TASK gives an O vacancy with added N near the interface of amorphous Hf0.5Zr0.5O2 on amorphous SiO2 (1.2 Å into the amorphous Hf0.5Zr0.5O2 from interface 1) (remark: one site in one model; the defect moves or rebonds away from this site; includes a wider rearrangement of the stack; an unsure charge correction; the same calculation in HSE06 missed its lab check) an E_t − E_v (+4/-1), a-Hf0.5Zr0.5O2 of 1.74 eV.